Computed values

DFT-r2SCAN run on Sr2Ag4In3Al intermetallic in P-4m2 finished: electrons per atom (filled shells, Al 3p) = 2.5, band centre from the Fermi level (filled shells, Al 3p) = -2.45 eV
DFT-r2SCAN run on Sr2Rh2Zn15 intermetallic in R-3m finished: interband ε2 (0.5 eV) = 126, interband ε2 (0.75 eV) = 86, interband ε2 (1 eV) = 57, interband ε2 (1.25 eV) = 40, interband ε2 (1.5 eV) = 26, interband ε2 (2 eV) = 19
DFT-r2SCAN run on Ca5Zn4Ge (calcium zinc germanide) in P4/mmm finished: permittivity at 633 nm (ε1) = -5.5, permittivity at 633 nm (ε2) = 9.7
r2SCAN+U run on Li4CrRhO6 in P1 finished: electrons per atom (filled shells, Cr 3d) = 4.0, band centre from the valence band top (filled shells, Cr 3d) = -3.38 eV, electrons per atom (filled shells, Rh 4d) = 7.0, band centre from the valence band top (filled shells, Rh 4d) = -3.51 eV, electrons per atom (filled shells, O 2p) = 5.0, band centre from the valence band top (filled shells, O 2p) = -3.49 eV
DFT-r2SCAN run on LaFe2Al3 in Cmcm finished: states at the Fermi level per eV per atom of its element (La 5d) = 0.62, states at the Fermi level per eV per atom of its element (La 4f) = 0.072, states at the Fermi level per eV per atom of its element (Fe 3d) = 0.90, states at the Fermi level per eV per atom of its element (Al 3p) = 0.21
DFT-r2SCAN run on Mg4Pt15In intermetallic in P4/mmm finished: nearest neighbours (Mg–Pt) = 2.77 Å, nearest neighbours (Pt–Pt) = 2.77 Å, nearest neighbours (Pt–In) = 2.79 Å
DFT-r2SCAN run on SrNiRuAs2 (strontium nickel ruthenium arsenide) in I-4m2 finished: volume = 19.3 Å³/atom
r2SCAN+rVV10 run on C8H17NSSi in P-1 finished: electron mass (at 12° from a) = 1.4 m_e, electron mass (at 14° from the normal to the ac plane) = 6.2 m_e